DFT (r2SCAN) predicts that C6Cs2HgN6Ru (Fm-3m) has a crystallographic density Dx of 3.54 g/cm³, a decomposition energy (negative if stable) of 135 meV atom⁻¹ and an atomization energy per atom of 5.21 eV per atom.

hybrid DFT (HSE06) predicts that Co3F12Pb2V (R3) has a magnetic moment of 0.00 μB/atom.

HSEsol predicts that PbCu16Be7Ge7SiTe32 (P1) has a heat of formation of -0.24 eV per atom.

DFT (r2SCAN) predicts that CsLa3SnTe3 (P2_1/m) has a magnetic moment of 0.00 μB/atom.